hydroxylated monoclinic HfO2(001) surface (7.6 bridging OH/nm²), O atom (bonded to H and C, and to Hf of the surface; donating an H bond to O) of intact adsorbed EtOH, 0.95 nm⁻² coverage by r2SCAN ΔSCF on r2SCAN+rVV10 geometries (remark: its lab check passed, but had no case like this) → core-level O 1s binding energy (from the vacuum level of the adsorbate-free surface, calibrated to one measured line) 538.52 eV, core-level O 1s binding-energy shift (relative to the substrate's own line) 3.22 eV, initial-state part of the O 1s shift (relative to the substrate's own line) 1.85 eV, final-state (screening) part of the O 1s shift (relative to the substrate's own line) 1.37 eV